{"compound": "Ca4S3", "space_group": "R-3m, no. 166", "method": "PET-OMat-S (machine-learned potential)", "K_0 [GPa]": 41}
{"compound": "Mg4Ag6InHg", "space_group": "P2/m, no. 10", "method": "DFT (PBEsol)", "K_0 [GPa]": 81}
{"compound": "Bi2TeSe2", "space_group": "Cm", "method": "GFN1-xTB (tight binding)", "K_0 [GPa]": 46}
{"compound": "Ca2LaInSe3S", "space_group": "Pm, no. 6", "method": "r2SCAN meta-GGA", "K_0 [GPa]": 47}
{"compound": "Nb2Si3C5", "space_group": "P3m1, no. 156", "method": "HSE06 hybrid DFT", "K_0 [GPa]": 213}
{"compound": "Mg3HgTeSe3", "space_group": "R3m, no. 160", "method": "r2SCAN meta-GGA", "K_0 [GPa]": 46}
{"compound": "LiZnPO4 (lithium zinc phosphate)", "space_group": "I-4, no. 82", "method": "DFT (PBEsol)", "K_0 [GPa]": 67}
{"compound": "Ba3HfZr2P6", "space_group": "C2/m, no. 12", "method": "PET-OMat-S (machine-learned potential)", "K_0 [GPa]": 73}
{"compound": "Sn2PbCdTe4", "space_group": "Cmmm, no. 65", "method": "PET-OMAD-S (machine-learned potential)", "K_0 [GPa]": 43}
{"compound": "Ta4FeCo", "space_group": "I422", "method": "DFT (PBEsol)", "K_0 [GPa]": 238}
{"compound": "IrNiCu2", "space_group": "P4mm, no. 99", "method": "SevenNet-l3i5 (machine-learned potential)", "K_0 [GPa]": 148}
{"compound": "Ir4Sb3AsS4", "space_group": "R3, no. 146", "method": "PET-OMat-S (machine-learned potential)", "K_0 [GPa]": 139}